Simulation summary

- RuTi (Pm-3m, No. 221), magnesium atom occupying a titanium lattice site (MgTi), rich limits from the elemental reference phases or the onset of spontaneous vacancy formation, neglecting secondary compound phases: RPBE on r2SCAN geometries (remark: not checked against measurements; may not be converged with the cell's size) heat of solution of bulk magnesium at the Ru-rich limit -0.55 eV, heat of solution of bulk magnesium at the Ti-rich limit 0.93 eV
- InAlP2:Zn (P-4m2, 12.5% of In sites, [Zn] = 1.4×10²¹ cm⁻³), ordered alloy phase, periodic dopants in the neutral charge state, undoped r2SCAN lattice vectors, spin-orbit effects omitted: r²SCAN (remark: not checked against measurements) E_c(0.21 of Γ→Z) − E_CBM in the undoped host 0.134 eV, Δ(E_valley − E_CBM) on doping for the conduction valley at fraction 0.21 from Γ toward Z -0.021 eV, energy of the conduction valley at R relative to the band edge in the undoped host 0.267 eV, change on doping in the energy of the conduction valley at R relative to the band edge -0.018 eV
- otherwise H-passivated (110) surface of Si, band of the Si-O stretch of OH bonded to Si (mixed with the bend of OH bonded to Si; motion of the slab's own bonds; one mode per cell) at the reacting site after the step H2O(g) → OH* + H* (at two bonded surface atoms (bare Si and bare Si)), 1.3 nm² surface cell: PBEsol (remark: the product may have lower forms) average length of the stretching bonds 1.672 angstrom
- etch reaction of SiH(SiH3)(OH)-SiH3 with NH4⁺/F⁻ (silicon cluster model, Si-Si bond breaking, aqueous), microsolvated by 3 additional H2O, c(preassociated etchant) = 1 mol/L, associative path: ωB97M-V/SMD//B3LYP-D4 (remark: this method missed its lab check; the change with temperature is unreliable) ΔG‡ at 80 °C (maximum rise in G from the reactants or any prior minimum) 69.7 kJ mol⁻¹, log10 of the pseudo-first-order Eyring rate constant per bond in s⁻¹ at 80 °C and 1 mol/L preassociated etchant 2.6